Computed values

Formula  Space group  Theory  Width of hyperbolic range [eV]  Mean interband ε2 from 800 to 2500 nm
Sr2RuPtIn4  Amm2, no. 38  r2SCAN  0.00  31
Ti2RuRh9  P4/mmm, no. 123  r2SCAN  0.00  73
Ba3Pt2In3  Cmcm  r2SCAN  0.00  29
Sc3Cu2Al4  C2/m, no. 12  r2SCAN  0.00  34
MnZn2Ga  P4/mmm, no. 123  r2SCAN  0.00  24
La2Pt6Sn  C2/m  r2SCAN  0.00  34
La3Rh4Zn4  Immm, no. 71  r2SCAN  0.00  42
Ca2RhCu2  Immm, no. 71  r2SCAN  0.00  24